The Fᵢ-Au_Si complex in diamond cubic Si (Fd-3m, no. 227) (+1 charge state, slightly distorted from C3v to Cs) was studied in PBEsol at r2SCAN's lattice (remark: further local modes may be missing), where its d(F–Si) at the defect (64-atom host supercell, 1 k-point) equals 1.637 Å.

The Va_Si-F_O complex in α-quartz SiO₂ (q = -2, point group C1) was studied in RPBE at r2SCAN's lattice, where its F–Si bond length at the defect equals 1.581 Å.

The F_C defect in 4H-SiC (4H, q = -1, Cs symmetry) was studied in HSE06 at r2SCAN's lattice, where its F–Si bond length at the defect equals 1.624 Å.

Within r²SCAN, F on O's site next to Ti on Hf's site in HfSiO4 (I41/amd) (charge +1, Cs symmetry) is found to have a F–Si bond length at the defect of 1.653 Å and a total magnetic moment (spin contribution) of 0 Bohr magnetons.